Simulation summary

GaN, pair made of a lithium substitutional on gallium and an indium substitutional on gallium, charge -1, spin 1/2, about Cs symmetry, nucleus: N with 4 Ga at 1.95 to 1.96 Å, 2.98 Å from the atom with the most spin, mean of 2 alike
functional: PBEsol on HSE06 geometries
isotropic ¹⁴N hfcc: 2.81 MHz
¹⁴N anisotropic hyperfine constant b (A∥ = a + 2b): 2.64 MHz
C_Q(¹⁴N): 0.22 MHz
atomic spin population (Voronoi partitioning): 0.049 electrons

hexagonal La2O3 (P-3m1), N on O's site next to N on O's site, charge +1, spin 1/2, on the O site with 6 La at a mean 2.73 Å and the O site with 4 La at a mean 2.39 Å, about Cs symmetry, nucleus: N with 1 N at 1.36 Å and 6 La at 2.65 to 2.94 Å, part of the defect and with the most spin
functional: HSE06
remark: this charge is never the stable one
isotropic ¹⁴N hfcc: 14.3 MHz
¹⁴N anisotropic hyperfine constant b (A∥ = a + 2b): 22.2 MHz
C_Q(¹⁴N): -3.22 MHz
asymmetry parameter η: 0.33
atomic spin population (Voronoi partitioning): 0.468 electrons
spin-up minus spin-down s occupation in the atom's PAW sphere: 0.010 electrons

monoclinic ZrO2 (P21/c), pair made of a nitrogen substitutional on oxygen and a nitrogen substitutional on oxygen, charge +3, spin 1/2, on the O site with 3 Zr at a mean 2.09 Å and the O site with 3 Zr at a mean 2.09 Å, about C1 symmetry, nucleus: N with 1 N at 1.18 Å and 3 Zr at 2.36 to 2.86 Å, part of the defect and with the most spin, mean of 2 alike
functional: PBEsol on HSE06 geometries
isotropic ¹⁴N hfcc: 2.33 MHz
¹⁴N anisotropic hyperfine constant b (A∥ = a + 2b): 18.5 MHz
C_Q(¹⁴N): 3.60 MHz
atomic spin population (Voronoi partitioning): 0.356 electrons

AlN, technetium substitutional on aluminum, charge -1, spin 5/2, about C3v symmetry, nucleus: N with 3 Al at 1.83 to 1.84 Å and 1 Tc at 2.15 Å, 2.15 Å from the atom with the most spin, mean of 3 alike
functional: HSE06
isotropic ¹⁴N hfcc: 2.03 MHz
¹⁴N anisotropic hyperfine constant b (A∥ = a + 2b): -0.11 MHz
C_Q(¹⁴N): 0.30 MHz
asymmetry parameter η: 0.59
atomic spin population (Voronoi partitioning): 0.177 electrons
spin-up minus spin-down s occupation in the atom's PAW sphere: 0.004 electrons

h-BN (P63/mmc), C on N's site next to O on N's site, at the measured lattice, charge +1, spin 1/2, about Cs symmetry, nucleus: N with 3 B at 1.42 to 1.46 Å, 2.52 Å from the atom with the most spin
functional: r2SCAN on HSE06 geometries
remark: in a test radical the isotropic part was over 25% off the all-electron value
isotropic ¹⁴N hfcc: 1.82 MHz
¹⁴N anisotropic hyperfine constant b (A∥ = a + 2b): 1.64 MHz

beta-Si3N4 (P63/m), pair made of oxygen at an interstitial site and a magnesium substitutional on silicon, charge -1, spin 1/2, about Cs symmetry, nucleus: N with 2 Si at 1.64 to 1.65 Å and 1 Mg at 1.91 Å, 3.89 Å from the atom with the most spin
functional: DD-PBE0 on HSE06 geometries
isotropic ¹⁴N hfcc: 2.05 MHz
¹⁴N anisotropic hyperfine constant b (A∥ = a + 2b): 0.68 MHz
C_Q(¹⁴N): 1.61 MHz
atomic spin population (Voronoi partitioning): 0.011 electrons

alpha-quartz GeO2 (P3121), N on O's site next to Y on Ge's site, charge +1, spin 1/2, about C1 symmetry, nucleus: N with 1 O at 1.33 Å, 1 Ge at 1.89 Å and 1 Y at 2.37 Å, part of the defect and with the most spin
functional: HSE06
remark: a lower, rearranged state exists
isotropic ¹⁴N hfcc: 28.6 MHz
¹⁴N anisotropic hyperfine constant b (A∥ = a + 2b): 35.6 MHz
atomic spin population (Voronoi partitioning): 0.686 electrons
spin-up minus spin-down s occupation in the atom's PAW sphere: 0.018 electrons
p contribution to the site's PAW-sphere spin magnetisation: 0.447 electrons

monoclinic HfO2 (P21/c), Zr on Hf's site next to interstitial N, charge +2, spin 1/2, about C1 symmetry, nucleus: N with 2 O at 1.35 to 1.36 Å, 1 Zr at 2.40 Å and 3 Hf at 2.59 to 2.93 Å, part of the defect and with the most spin
functional: HSE06
isotropic ¹⁴N hfcc: 45.0 MHz
¹⁴N anisotropic hyperfine constant b (A∥ = a + 2b): 42.7 MHz
C_Q(¹⁴N): 5.16 MHz
asymmetry parameter η: 0.39
atomic spin population (Voronoi partitioning): 0.677 electrons
spin-up minus spin-down s occupation in the atom's PAW sphere: 0.024 electrons

zircon-type ZrSiO4, pair made of a nitrogen substitutional on oxygen and a lanthanum substitutional on zirconium, charge 0, spin 1, about Cs symmetry, nucleus: N with 1 Si at 1.79 Å, 1 Zr at 2.29 Å and 1 La at 2.67 Å, part of the defect and with the most spin
functional: r2SCAN on HSE06 geometries
remark: the ground state is unsure; in a test radical the isotropic part was over 25% off the all-electron value
isotropic ¹⁴N hfcc: 45.3 MHz
¹⁴N anisotropic hyperfine constant b (A∥ = a + 2b): -20.3 MHz

MgO, pair made of a nitrogen substitutional on oxygen and a gallium substitutional on magnesium, charge +1, spin 1/2, about C2v symmetry, nucleus: N with 1 Ga at 1.99 Å and 5 Mg at 2.17 to 2.22 Å, part of the defect and with the most spin
functional: PBEsol on HSE06 geometries
isotropic ¹⁴N hfcc: 13.2 MHz
¹⁴N anisotropic hyperfine constant b (A∥ = a + 2b): 30.7 MHz
C_Q(¹⁴N): 5.09 MHz
atomic spin population (Voronoi partitioning): 0.670 electrons

InGaZnO4 (P2/m), N on O's site next to N on O's site, Ga and Zn ordered in rows, charge +1, spin 1/2, on the O site with 2 Ga and 2 Zn at a mean 1.99 Å and the O site with 2 Ga and 2 Zn at a mean 1.99 Å, about C2h symmetry, nucleus: N with 1 N at 1.39 Å, 1 Ga at 1.85 Å and 2 Zn at 2.27 to 2.29 Å, part of the defect and with the most spin, mean of 2 alike
functional: r2SCAN on HSE06 geometries
remark: in a test radical the isotropic part was over 25% off the all-electron value
isotropic ¹⁴N hfcc: 28.2 MHz
¹⁴N anisotropic hyperfine constant b (A∥ = a + 2b): 21.2 MHz